Calculated properties

compound & space group & case & theory & result \\
\hline
Pm$_7$Mn$_9$O$_{28}$ & Cm & - & r2SCAN+U & volume 11.5 Å³/atom \\
NaCoPtO$_4$ & Imma & - & DFT (r2SCAN) & bulk modulus 155 GPa \\
BaMgPb & P4/nmm & - & DFT (r2SCAN) & net magnetic moment 0.00 μB/atom \\
BaBe$_8$As$_2$P$_4$(107) & Immm & - & r2SCAN+rVV10 & ionization energy 4.26 eV \\
SbTe & R-3m & - & HSE06 with spin-orbit coupling & band gap by HSE06 with spin-orbit coupling 0.00 eV; topological band gap by HSE06 0.00 eV \\
Be$_6$SiO$_8$ & Cmc2$_1$ & - & DFT (r2SCAN) & shear modulus 130 GPa; Young's modulus 316 GPa \\
W11ReAlSi23Bi4 & I4/mmm & - & DFT (r2SCAN) & formation energy -0.26 eV/atom \\
MnSc$_4$Zr$_3$N$_8$ & R-3m & - & DFT (r2SCAN) & formation energy -1.92 eV/atom \\
rhombohedral Zn3InPSe3 & R3m & temperature: 300 & Boltzmann equation in PET-MAD, on a structure that the potential relaxed and DFT didn't & mean lattice thermal conductivity at 300 K by the Boltzmann equation in a learned potential 14.45 W/(m K); lattice thermal conductivity in its best direction at 300 K by the Boltzmann equation in a learned potential 15.61 W/(m K); lattice thermal conductivity in its worst direction at 300 K by the Boltzmann equation in a learned potential 12.13 W/(m K); ratio of the best direction's lattice thermal conductivity to the worst's at 300 K by the Boltzmann equation in a learned potential 1.29; mean lattice thermal conductivity with one isotope of each element at 300 K by the Boltzmann equation in a learned potential 15.18 W/(m K); mean width of the phonons, as a share of their frequency, at 300 K by the Boltzmann equation in a learned potential 0.89 % \\
LiBa$_2$GaP$_2$Se(118) & I-4m2 & - & DFT (r2SCAN) & surface energy 0.59 J/m2 \\
Cu$_2$SnSe$_2$Br$_2$ & R-3m & - & DFT (r2SCAN) & volume 25.0 Å³/atom \\
Al$_2$Zr$_2$GeO$_6$(BO$_3$)$_2$(130) & C2 & - & DFT (r2SCAN) & surface energy 1.27 J/m2 \\